Computed values

Crystal; System; Method; Remark; Potential energy with respect to the substrate at rest and the projectile at infinite separation [eV]
rearranged form of amorphous SiO2 with F; one impact of a neutral 25 eV Xe atom, incident along the normal, aimed at a point 0.1 Å from the highest Si atom, on a line that passes 0.89 Å from F 0.8 Å above the top and 0.10 Å from Si 0.4 Å below the top, slab at 0 K, at the moment of the greatest force on the projectile; PBEsol on r2SCAN geometries; "not checked against measurements; one trajectory, not a mean; a learned potential made the glass"; 10.14
free monolayer of h-BN; one impact of a neutral 50 eV Ar atom, incident at 30° from the normal, on a line that passes 1.01 Å from N at the top and 0.24 Å from B at the top, slab at 0 K, at the moment of the greatest force on the projectile; r2SCAN; "not checked against measurements; one trajectory, not a mean"; 16.86
clean Si(100) surface with the p(2×2) buckled-dimer reconstruction; one impact of a neutral 25 eV Xe atom, impacting along the normal, in-plane distances 1.79 Å from the uppermost Si and 0.84 Å from an Si 1.4 Å below the top, at 0 K, when the force on the projectile peaks; PBEsol on r2SCAN geometries; "not checked against measurements; one trajectory, not a mean"; 5.47